r²SCAN gives a Ga atom (neighbours O at 1.83, 1.84 and 1.89 Å; nearest metal Zn at 2.99 Å; 1.81 Å from the defect) with the most spin in its sphere at an O vacancy (charge +1; the missing O was bonded to 1 In, 2 Ga and 1 Zn; nearest metals Ga at 1.8 Å, Ga at 1.9 Å, In at 2.7 Å, Zn at 2.9 Å and Zn at 3.7 Å) in InGaZnO₄ in a low-density amorphous state at 5.24 g/cm³ (remark: a learned potential made the glass; this form is never the stable one in HSE06) a s-orbital spin population in the atom's PAW sphere of 0.094 electrons, an atomic p spin population (PAW sphere) of 0.105 electrons and an atomic d spin population ρd within the PAW radius of 0.004 electrons.
r²SCAN gives an O atom (neighbours Ga at 1.93 Å (which has 5 O), Ga at 1.97 Å (4 O), Ga at 1.99 Å (5 O); 2.79 Å from the defect) at an O vacancy (charge +1; the missing O was bonded to 3 Ga; nearest metals Ga at 1.7 Å, Ga at 1.9 Å, Ga at 2.5 Å, Ga at 3.0 Å and Ga at 3.5 Å) in amorphous Ga₂O₃ (remark: a learned potential made the glass; this form is never the stable one in HSE06) a s-orbital spin population in the atom's PAW sphere of 0.005 electrons and an atomic p spin population (PAW sphere) of 0.053 electrons.
HSE06 on r2SCAN geometries predicts that an In atom (neighbours O at 2.12, 2.14, 2.14, 2.14 and 2.18 Å; nearest metal Zn at 3.18 Å; 4.81 Å from the defect) at an O vacancy holding one H (charge 0; as H on metal; the missing O was bonded to 2 In and 1 Zn; nearest metals In at 2.0 Å, In at 2.0 Å, Zn at 3.0 Å, Zn at 3.3 Å and In at 3.7 Å) in amorphous In-Zn oxide (In:Zn = 2:1) (remark: a learned potential made the glass; it may ionize in a larger cell; this form is never the stable one in HSE06) has a s-orbital spin population in the atom's PAW sphere of 0.002 electrons, an atomic p spin population (PAW sphere) of 0.000 electrons and an atomic d spin population ρd within the PAW radius of 0.000 electrons.
LAK on r2SCAN geometries predicts that an In atom (neighbours O at 2.06, 2.10, 2.11, 2.17 and 2.22 Å; nearest metal In at 3.24 Å; 4.01 Å from the defect) at an O vacancy (charge +1; the missing O was bonded to 2 In and 1 Ga; nearest metals Ga at 1.7 Å, In at 2.0 Å, In at 2.1 Å, In at 3.1 Å and Ga at 3.2 Å) in amorphous indium gallium zinc oxide with an atomic ratio of In:Ga:Zn = 4:2:3 (remark: a learned potential made the glass; this form is never the stable one in HSE06) has a s-orbital spin population in the atom's PAW sphere of 0.005 electrons, an atomic p spin population (PAW sphere) of 0.004 electrons and an atomic d spin population ρd within the PAW radius of 0.001 electrons.
r²SCAN gives a Ga atom (neighbours O at 1.88, 1.93, 1.93, 1.97 and 2.10 Å; nearest metal In at 3.11 Å; 7.08 Å from the defect) at an O vacancy holding one H (charge 0; as H on metal; the missing O was bonded to 3 Ga; nearest metals Ga at 1.8 Å, Ga at 1.8 Å, Ga at 2.4 Å, Ga at 3.4 Å and Ga at 3.5 Å) in amorphous oxide of In and Ga in the atomic ratio 1:5 (remark: a learned potential made the glass; this form is never the stable one in HSE06) a s-orbital spin population in the atom's PAW sphere of 0.002 electrons, an atomic p spin population (PAW sphere) of 0.001 electrons and an atomic d spin population ρd within the PAW radius of 0.001 electrons.
HSE06 on r2SCAN geometries predicts that an O atom (neighbours Ga at 1.82 Å (which has 4 O), Ga at 1.94 Å (5 O), Ga at 1.95 Å (4 O); 4.22 Å from the defect) at an O vacancy holding one H (charge 0; as H on metal; the missing O was bonded to 1 In and 3 Ga; nearest metals Ga at 1.8 Å, Ga at 2.0 Å, Ga at 2.4 Å, In at 2.5 Å and Ga at 3.3 Å) in amorphous In-Ga-Zn oxide (In:Ga:Zn = 1:4:1) (remark: a learned potential made the glass; this form is never the stable one in HSE06) has a s-orbital spin population in the atom's PAW sphere of 0.009 electrons and an atomic p spin population (PAW sphere) of 0.059 electrons.
r²SCAN predicts that an In atom (neighbours O at 2.12, 2.14, 2.16, 2.16 and 2.43 Å; nearest metal Ga at 3.06 Å; 2.77 Å from the defect) at an O vacancy holding one H (charge 0; as H on metal; the missing O was bonded to 1 In, 1 Ga and 1 Zn; nearest metals Ga at 1.9 Å, In at 2.0 Å, Zn at 2.3 Å, In at 2.8 Å and Ga at 3.0 Å) in amorphous indium gallium zinc oxide with an atomic ratio of In:Ga:Zn = 3:2:1 (remark: a learned potential made the glass; it may ionize in a larger cell; this form is never the stable one in HSE06) has a s-orbital spin population in the atom's PAW sphere of 0.029 electrons, an atomic p spin population (PAW sphere) of 0.018 electrons and an atomic d spin population ρd within the PAW radius of 0.008 electrons.
LAK on r2SCAN geometries gives a Zn atom (neighbours O at 1.94, 2.01 and 2.35 Å; nearest metal Zn at 2.74 Å; 2.86 Å from the defect) with the most spin in its sphere at an O vacancy holding one H (charge 0; as H on metal; the missing O was bonded to 1 Ga and 3 Zn; nearest metals Ga at 1.9 Å, Zn at 2.4 Å, Zn at 2.6 Å, Ga at 2.8 Å and Zn at 2.9 Å) in amorphous oxide of Ga and Zn in the atomic ratio 1:1 (remark: a learned potential made the glass; this form is never the stable one in HSE06) a s-orbital spin population in the atom's PAW sphere of 0.078 electrons, an atomic p spin population (PAW sphere) of 0.056 electrons and an atomic d spin population ρd within the PAW radius of 0.002 electrons.